Simulation summary

HSE06 predicts that CoNi2Ga3 [P4/mmm] (at 8 GPa) has a calculated Eg of 0.00 eV.
r2SCAN gives MAX-phase Zr2GaC a ρ of 6.446 g/cm3, an average distance from each atom to its closest neighbor of 2.471 Å, a lattice parameter along the a axis of 3.332 Å, a lattice constant c of 14.16 Å and a minimum Ga–neighbor distance d_min of 2.979 Å.
PET-OMat-S (machine-learned potential) gives Hf3VC2Si2 [P3m1] (remark: without LO-TO splitting) a highest-frequency Γ mode without LO–TO splitting of 606 cm-1.
HSE06 gives HfSnO4 [Cmmm] (at 7.5 GPa) an atomic volume of 11.9 A^3/atom.
CAM-B3LYP predicts that HgZn5S5Se [P3m1] has a calculated lowest direct band-gap energy E_dir of 4.560 eV.
PBEsol gives LiMg2NS [P4/mmm] an optical extinction coefficient at a wavelength of 193 nm of 2.046.
r²SCAN+D3(BJ)-ATM predicts that rhombohedral BiAlO3 [R3c] (+2.4% biaxial strain in the (11-20) plane) has a calculated lowest direct band-gap energy E_dir of 3.507 eV.
r2SCAN predicts that CuSi [Immm] has a lattice parameter along the a axis of 2.508 Å, a cell length b of 3.645 Å, a lattice constant c of 12.10 Å, a ρ of 5.503 g/cm3 and an average distance from each atom to its closest neighbor of 2.416 Å.